Simulation summary

Calculations on a Zn atom (neighbours O at 1.86, 1.90, 2.02 and 2.13 Å; nearest metal Zn at 2.91 Å) in amorphous Ga-Zn oxide (Ga:Zn = 1:2) (defect-free, quenched sample 3) with HSE06 ΔSCF on r²SCAN geometries (remark: not checked against measurements; a learned potential made the glass) yield an EB(Zn 2p) − ⟨EB(Zn 2p, defect-free film)⟩ of -0.60 eV.
Calculations on an In atom (bonded to 6 O; 3.58 Å from the defect) at interstitial H (charge -1; as H on metal; nearest metals In at 1.9 Å, In at 2.0 Å, In at 3.0 Å, Zn at 3.5 Å and Zn at 3.6 Å) in a-In–Ga–Zn–O with cation ratio In:Ga:Zn = 2:1:3 with r2SCAN (remark: such values missed their lab check, which had only other elements; a learned potential made the glass; usually not the lowest form at this charge; includes a lasting rearrangement of the glass) yield a QCC C_Q for In-115 of 154 MHz and an asymmetry parameter of the nuclear quadrupole interaction of 0.49.
With r2SCAN, we obtain for aluminum substituting for nickel at the coincidence interface between Si-terminated NiSi₂(111) and Ta-terminated WC-type TaN(0001) (solute at the most open of the Ni sites, 0.88 nm² of interface per solute, matching 7:12 surface unit cells, rotated 10.9°, TaN at -1% and -1% strain) (remark: not checked against measurements; an idealized interface, with no sites tried inside the TaN) a ΔE_seg from a substitutional site in bulk NiSi₂ (negative = attractive) of -1.24 eV.
Calculations on the point defect Ag_{Hf} in ordered Hf₀.₅Zr₀.₅O₂ [Pc] (polar orthorhombic phase, Hf and Zr in alternate (001) planes, charge +1, spin 1, about C1 symmetry, nucleus: O with 2 Hf at 2.13 to 2.30 Å, 2 Zr at 2.15 to 2.30 Å and 1 O at 2.35 Å, 2.35 Å from the atom with the most spin) with HSE06 (remark: a lower, rearranged state exists) yield an oxygen-17 hyperfine interaction tensor eigenvalue closest to zero of -2.98 MHz, a ¹⁷O A-tensor eigenvalue of intermediate magnitude of -3.15 MHz, a ¹⁷O A-tensor eigenvalue of largest magnitude of -36.4 MHz and a core spin-polarisation contribution to A_iso(¹⁷O) of 9.37 MHz.